- hexagonal Ca3PdIn3Ge2 (space group P-62m): r²SCAN In–Ge nearest-neighbor distance 2.83 Å, Pd–In nearest-neighbor distance 2.85 Å, Ca–Pd nearest-neighbor distance 3.07 Å
- orthorhombic PrV2O6(IO3) (space group Pbcm): r²SCAN (remark: 4f levels left out) theoretical Eg^dir 2.84 eV, theoretical energy gap including spin-orbit interaction 2.80 eV, theoretical direct band gap with SOC 2.84 eV
- trigonal La3ZnGa2 (space group P-3m1): r²SCAN average volume per atom 27 A^3/atom
- orthorhombic Se (space group C2221): r2SCAN+rVV10 electron band mass 0.89 m0